Computed values

r2SCAN + spin-orbit coupling + Boltzmann transport with a constant mean free path predicts that the copper tin telluride Cu5Sn2Te7 (space group C2, No. 5) (r2SCAN structure, axes b < c < a) (remark: the same calculation in r2SCAN missed its lab check; without dispersion, so weakly bound layers or chains may lie too far apart) has an apparent carrier density from the size of the mean Hall coefficient at 295 K of 0.308 ×10²² cm⁻³ and a Hall mobility at 295 K per nm of mean free path of 4.04 cm²/(V s).
LAK + Boltzmann transport with a constant mean free path gives intermetallic SrAu5 (space group P6/mmm, No. 191) (r2SCAN structure) (remark: the same calculation in r2SCAN missed its lab check) an apparent carrier density from the size of the mean Hall coefficient at 295 K of 2.32 ×10²² cm⁻³ and a Hall mobility at 295 K per nm of mean free path of 2.16 cm²/(V s).
LAK + Boltzmann transport with a constant mean free path gives SrPtGe3 (space group I4mm) (r2SCAN structure) (remark: the same calculation in r2SCAN missed its lab check) an apparent carrier density from the size of the mean Hall coefficient at 295 K of 3.34 ×10²² cm⁻³ and a Hall mobility at 295 K per nm of mean free path of 1.07 cm²/(V s).
HSE06 + Boltzmann transport with a constant mean free path gives niobium indium carbide MAX phase (r2SCAN structure) (remark: the same calculation in r2SCAN missed its lab check) an apparent carrier density from the size of the mean Hall coefficient at 295 K of 6.30 ×10²² cm⁻³ and a Hall mobility at 295 K per nm of mean free path of 0.663 cm²/(V s).
HSE06 + Boltzmann transport with a constant mean free path gives the lithium silver germanide LiAg2Ge (space group Fm-3m, No. 225) (r2SCAN structure) (remark: the same calculation in r2SCAN missed its lab check) an apparent carrier density from the size of the mean Hall coefficient at 295 K of 3.03 ×10²² cm⁻³ and a Hall mobility at 295 K per nm of mean free path of 1.77 cm²/(V s).
HSE06 + Boltzmann transport with a constant mean free path predicts that mitrofanovite Pt3Te4 (r2SCAN structure) (remark: the same calculation in r2SCAN missed its lab check; without dispersion, so weakly bound layers or chains may lie too far apart; so anisotropic that a polycrystal's value can lie far from the mean) has an apparent carrier density from the size of the mean Hall coefficient at 295 K of 1.46 ×10²² cm⁻³ and a Hall mobility at 295 K per nm of mean free path of 1.94 cm²/(V s).
r2SCAN + spin-orbit coupling + Boltzmann transport with a constant mean free path predicts that the lithium rhodium hydride Li4RhH4 (space group I4/m, No. 87) (r2SCAN structure) (remark: the same calculation in r2SCAN missed its lab check) has an apparent carrier density from the size of the mean Hall coefficient at 295 K of 1.87 ×10²² cm⁻³ and a Hall mobility at 295 K per nm of mean free path of 1.63 cm²/(V s).
r2SCAN + Boltzmann transport with a constant mean free path predicts that SrPtIn4 (space group Cmcm) (r2SCAN structure, axes a < c < b) (remark: this method missed its lab check; the bands' parts of the mean Hall coefficient nearly cancel, so unequal scattering could change even its sign) has an apparent carrier density from the size of the mean Hall coefficient at 295 K of 7.22 ×10²² cm⁻³ and a Hall mobility at 295 K per nm of mean free path of 0.477 cm²/(V s).
r2SCAN + spin-orbit coupling + Boltzmann transport with a constant mean free path gives the zirconium osmium germanide ZrOsGe (space group P-62m, No. 189) (r2SCAN structure) (remark: the same calculation in r2SCAN missed its lab check; so anisotropic that a polycrystal's value can lie far from the mean) an apparent carrier density from the size of the mean Hall coefficient at 295 K of 1.55 ×10²² cm⁻³ and a Hall mobility at 295 K per nm of mean free path of 2.52 cm²/(V s).
PBEsol + Boltzmann transport with a constant mean free path predicts that LuAu4 (space group I4/m) (r2SCAN structure) (remark: the same calculation in r2SCAN missed its lab check) has an apparent carrier density from the size of the mean Hall coefficient at 295 K of 2.69 ×10²² cm⁻³ and a Hall mobility at 295 K per nm of mean free path of 1.43 cm²/(V s).
LAK + Boltzmann transport with a constant mean free path gives full-Heusler LiIrGa2 (r2SCAN structure) (remark: the same calculation in r2SCAN missed its lab check) an apparent carrier density from the size of the mean Hall coefficient at 295 K of 11.1 ×10²² cm⁻³ and a Hall mobility at 295 K per nm of mean free path of 0.666 cm²/(V s).
r2SCAN + Boltzmann transport with a constant mean free path predicts that lanthanum molybdenum sulfide (space group R-3, No. 148) (r2SCAN structure) (remark: this method missed its lab check; so anisotropic that a polycrystal's value can lie far from the mean) has an apparent carrier density from the size of the mean Hall coefficient at 295 K of 0.407 ×10²² cm⁻³ and a Hall mobility at 295 K per nm of mean free path of 3.12 cm²/(V s).
HSE06 + Boltzmann transport with a constant mean free path gives Mo3CoB3 (space group Cmcm) (r2SCAN structure, axes a < b < c) (remark: the same calculation in r2SCAN missed its lab check) an apparent carrier density from the size of the mean Hall coefficient at 295 K of 2.77 ×10²² cm⁻³ and a Hall mobility at 295 K per nm of mean free path of 1.31 cm²/(V s).
LAK + Boltzmann transport with a constant mean free path gives intermetallic La2Ir7 (space group R-3m, No. 166) (r2SCAN structure) (remark: the same calculation in r2SCAN missed its lab check) an apparent carrier density from the size of the mean Hall coefficient at 295 K of 2.95 ×10²² cm⁻³ and a Hall mobility at 295 K per nm of mean free path of 1.30 cm²/(V s).
HSE06 + Boltzmann transport with a constant mean free path predicts that LuPb3 (space group Pm-3m) (r2SCAN structure) (remark: the same calculation in r2SCAN missed its lab check) has an apparent carrier density from the size of the mean Hall coefficient at 295 K of 2.50 ×10²² cm⁻³ and a Hall mobility at 295 K per nm of mean free path of 2.55 cm²/(V s).
PBEsol + Boltzmann transport with a constant mean free path predicts that intermetallic ScNi (space group Pm-3m, No. 221) (r2SCAN structure) (remark: the same calculation in r2SCAN missed its lab check) has an apparent carrier density from the size of the mean Hall coefficient at 295 K of 12.5 ×10²² cm⁻³ and a Hall mobility at 295 K per nm of mean free path of 0.692 cm²/(V s).
r2SCAN + Boltzmann transport with a constant mean free path gives RbTe6 (space group C2/c) (r2SCAN structure, axes b < a < c) (remark: this method missed its lab check; without dispersion, so weakly bound layers or chains may lie too far apart; so anisotropic that a polycrystal's value can lie far from the mean; numerically unsure, as it hardly conducts in one direction) an apparent carrier density from the size of the mean Hall coefficient at 295 K of 0.0923 ×10²² cm⁻³.
r2SCAN + spin-orbit coupling + Boltzmann transport with a constant mean free path predicts that the mercury platinum selenide HgPt2Se3 (space group P-3m1, No. 164) (r2SCAN structure) (remark: the same calculation in r2SCAN missed its lab check) has an apparent carrier density from the size of the mean Hall coefficient at 295 K of 0.239 ×10²² cm⁻³ and a Hall mobility at 295 K per nm of mean free path of 3.08 cm²/(V s).
PBEsol + Boltzmann transport with a constant mean free path gives intermetallic Li2AgSn (space group Fm-3m, No. 225) (r2SCAN structure) (remark: the same calculation in r2SCAN missed its lab check; the lattice has imaginary phonons at 295 K in one or more functionals) an apparent carrier density from the size of the mean Hall coefficient at 295 K of 11.5 ×10²² cm⁻³ and a Hall mobility at 295 K per nm of mean free path of 0.528 cm²/(V s).
r2SCAN + Boltzmann transport with a constant mean free path gives intermetallic LuNiSn4 (space group Cmmm, No. 65) (r2SCAN structure, axes a < c < b) (remark: this method missed its lab check; the bands' parts of the mean Hall coefficient nearly cancel, so unequal scattering could change even its sign; so anisotropic that a polycrystal's value can lie far from the mean) an apparent carrier density from the size of the mean Hall coefficient at 295 K of 2.56 ×10²² cm⁻³ and a Hall mobility at 295 K per nm of mean free path of 1.24 cm²/(V s).
PBEsol + Boltzmann transport with a constant mean free path gives LaNiBN (space group P4/nmm, No. 129) (r2SCAN structure) (remark: the same calculation in r2SCAN missed its lab check) an apparent carrier density from the size of the mean Hall coefficient at 295 K of 2.87 ×10²² cm⁻³ and a Hall mobility at 295 K per nm of mean free path of 1.80 cm²/(V s).
LAK + Boltzmann transport with a constant mean free path gives intermetallic Ca3Tl5 (space group Cmcm, No. 63) (r2SCAN structure, axes b < a < c) (remark: the same calculation in r2SCAN missed its lab check) an apparent carrier density from the size of the mean Hall coefficient at 295 K of 5.87 ×10²² cm⁻³ and a Hall mobility at 295 K per nm of mean free path of 0.396 cm²/(V s).
PBEsol + Boltzmann transport with a constant mean free path predicts that A15 Nb3Os (r2SCAN structure) (remark: the same calculation in r2SCAN missed its lab check) has an apparent carrier density from the size of the mean Hall coefficient at 295 K of 10.4 ×10²² cm⁻³ and a Hall mobility at 295 K per nm of mean free path of 0.558 cm²/(V s).
LAK + Boltzmann transport with a constant mean free path predicts that pyrite-type copper ditelluride (r2SCAN structure) (remark: the same calculation in r2SCAN missed its lab check) has an apparent carrier density from the size of the mean Hall coefficient at 295 K of 4.85 ×10²² cm⁻³ and a Hall mobility at 295 K per nm of mean free path of 0.646 cm²/(V s).